First-principles data

formula  case  functional  remark  EB(Zr 3d5/2) − EB(substrate Zr 3d5/2) [eV]
clean monoclinic ZrO₂(-111) slab  surface Zr atom (bonded to 6 O, and to C of the adsorbate; 0.8 Å below the adsorbate-free surface's top heavy atom) beside intact adsorbed AlEt3, surface concentration Γ = 0.75 nm⁻²  HSE06 ΔSCF on r2SCAN+rVV10 geometries  its lab check passed, but had no case like this; less sure for a transition metal in a compound  0.01